Calculated properties

InAlAsBi (11-20) surface (R3m), 11.2 Å film
functional: DFT-r2SCAN
surface energy σ: 0.50 J/m²

Ti2PBr (P-6m2), (11-20) surface, 8.4 Å film
functional: SevenNet-l3i5 (machine-learned potential)
surface energy σ: 1.06 J/m²

Ga2AlPSb2 (11-20) surface (P3m1), 6.3 Å film
functional: PET-OMAD-S (machine-learned potential)
surface energy σ: 0.57 J/m²

Hf2CN (110) surface (P4/mmm), 9.1 Å film
functional: AM05
remark: doubtful: it includes the strain energy of another functional's geometry
surface energy σ: 1.67 J/m²

InGaAs2 (Pmn21), (100) surface, 6.2 Å film
functional: DFT-PBEsol
surface energy σ: 0.62 J/m²

tetragonal HfO2 (100) surface, 7.1 Å film
functional: SevenNet-0 (machine-learned potential)
surface energy σ: 0.97 J/m²

Na5Cl3Br2 (100) surface (C2/m), 13.6 Å film
functional: DFT-PBEsol
surface energy σ: 0.22 J/m²

Mg3Zn2O5 (Immm), (010) surface, 8.6 Å film
functional: DFT-PBE
surface energy σ: 0.76 J/m²

Al2Cu (001) surface (P2/m), 19.6 Å film
functional: DFT-PBE
remark: doubtful: it includes the strain energy of another functional's geometry
surface energy σ: 0.87 J/m²

β-FeB (Pnma), (001) surface, 6.0 Å film
functional: DFT-PBE
surface energy σ: 2.73 J/m²

zinc-blende CdTe (110) surface (F-43m), 4.6 Å film
functional: DFT-PBEsol
surface energy σ: 0.23 J/m²

stishovite (SiO2) (P42/mnm), (100)-oriented surface, 8.4 Å film
functional: LAK
remark: doubtful: it includes the strain energy of another functional's geometry
surface energy σ: 1.27 J/m²
lab value: SiO2 (phase not stated): mean surface energy 0.2577 J/m² (powder, filler surface in air, sum of dispersion and polar components, gravimetric wetting measurement)

FeNiB2 (010) surface (Amm2), 5.7 Å film
functional: PET-OMat-S (machine-learned potential)
surface energy σ: 2.83 J/m²

Ge3SSeTe (Cm), (010) surface, 6.0 Å film
functional: DFT-PBE
surface energy σ: 0.27 J/m²

NiCu2Al (R-3m), (11-20) surface, 3.9 Å film
functional: DFT-r2SCAN
remark: doubtful: it includes the strain energy of another functional's geometry
surface energy σ: 1.70 J/m²

BeTiB (P-6m2), (11-20) surface, 8.2 Å film
functional: DFT (LDA)
remark: doubtful: it includes the strain energy of another functional's geometry
surface energy σ: 3.65 J/m²

FeSi-type RhSn (001) surface, 7.7 Å film
functional: DFT-PBE
remark: doubtful: it includes the strain energy of another functional's geometry
surface energy σ: 0.87 J/m²

bcc Nb (001) surface, 14.7 Å film
functional: EAM (force field)
surface energy σ: 2.36 J/m²
lab value: Nb (Im-3m): mean surface energy 2.21 J/m² (at melting point, in vacuum, zero creep)

α-ZnP2 (001) surface, 18.4 Å film
functional: PET-OMat-S (machine-learned potential)
surface energy σ: 0.47 J/m²

ZrLi (100) surface (P4/nmm), 6.0 Å film
functional: PET-OMAD-S (machine-learned potential)
surface energy σ: 1.17 J/m²

Ga2Te3 (11-20) surface (R-3m), 6.1 Å film
functional: PET-OMAD-S (machine-learned potential)
surface energy σ: 0.42 J/m²

delta-AuSn (P63/mmc), (10-10) surface, 7.6 Å film
functional: r²SCAN+D3(BJ)-ATM
remark: doubtful: it includes the strain energy of another functional's geometry
surface energy σ: 0.75 J/m²

Mo (Im-3m), (110) surface, 8.9 Å film
functional: DFT-PBEsol
surface energy σ: 3.19 J/m²
lab value: Mo (Im-3m): mean surface energy 1.96 J/m² (solid at melting point)

Ge4Si3C (P3m1), (11-20) surface, 7.5 Å film
functional: DFT-PBEsol
surface energy σ: 0.70 J/m²